Calculated properties

## near-interface V_O, monoclinic ZrO2(001) on amorphous SiO2, site 0.8 Å inside monoclinic ZrO2, counted from interface 2, coordinated to 2 Zr
HISS results
remark: one site in one model; shallow levels aren't counted
favored charge state at E_F = E_V of monoclinic ZrO2: 2 e
equilibrium charge state q for E_F at the monoclinic ZrO2 CBM: -1 e